Calculated properties

compound & symmetry & system & functional & remark & result \\
\hline
BiPSc₂ & R3m & neutral vacancy on the Sc sublattice (site 1 of 2), 28-atom cell & N12 & - & DOS near EF (about ±0.4 eV) 0.635 states/eV per atom \\
Si₃Y₅ & P6₃/mcm & Ba dopant on an Y site (15-fold site), 1 in 20 & r2SCAN meta-GGA & - & DOS near EF (about ±0.4 eV) 0.586 states/eV per atom \\
rhombohedral B₂Mo & - & Zn dopant on a Mo site, 1 in 8 & r2SCAN meta-GGA & - & DOS near EF (about ±0.4 eV) 0.226 states/eV per atom \\
CoPd & P-6m2 & Al dopant on a Co site (next to 9 Co and 3 Pd), 25% Al & HSE06 hybrid DFT & doubtful: the run may have ended in a false, metastable or unconverged electronic or spin state & DOS near EF (about ±0.4 eV) 0.354 states/eV per atom; spin polarization near the Fermi level -30.42 %; total spin magnetic moment of the cell 7.289 Bohr magnetons; largest on-site spin moment 2.412 Bohr magnetons \\
Al₂Y₃Zn & P4/mmm & Ga dopant on an Al site, 1 in 8 & r2SCAN+rVV10 & - & DOS near EF (about ±0.4 eV) 0.520 states/eV per atom \\
Sr5CaZn6 & Cmmm & - & DFT (PBEsol) & - & DOS near EF (about ±0.4 eV) 0.692 states/eV per atom; G_Hill 20.35 GPa; Hill Young's modulus EH 49.80 GPa; Hill-averaged Poisson ratio 0.224; longitudinal acoustic velocity (polycrystalline average) 3.596 km s⁻¹; vt (polycrystal) 2.145 km s⁻¹ \\
Ca₆MoO₈ & I4/mmm & In dopant on a Ca site, 1 in 12 & WC & - & DOS near EF (about ±0.4 eV) 0.243 states/eV per atom; spin polarization near the Fermi level 79.20 %; total spin magnetic moment of the cell 3.8 Bohr magnetons; largest on-site spin moment 1.653 Bohr magnetons \\
BiRh₄Sb₃Sr₂ & C222 & Sn dopant on a Sb site (5-fold site), 1 in 9 & DFT (PBEsol) & - & DOS near EF (about ±0.4 eV) 0.658 states/eV per atom \\
Mg₂Pt₃Zr & P-3m1 & - & HSE06 hybrid DFT & - & DOS near EF (about ±0.4 eV) 0.396 states/eV per atom \\
CrIr₈ & I4/mmm & - & r2SCAN meta-GGA & - & DOS near EF (about ±0.4 eV) 0.827 states/eV per atom \\
N₆NbTa₂V₃ & P-6 & - & r2SCAN meta-GGA & - & DOS near EF (about ±0.4 eV) 0.242 states/eV per atom \\
infinite-layer CuO₂Sr & - & - & r2SCAN meta-GGA & - & DOS near EF (about ±0.4 eV) 0.185 states/eV per atom; G_Hill 73.30 GPa; Hill Young's modulus EH 183.6 GPa; elastic stiffness coefficient c11 268.5 GPa; elastic stiffness coefficient c12 125.4 GPa; elastic stiffness coefficient c13 48.23 GPa \\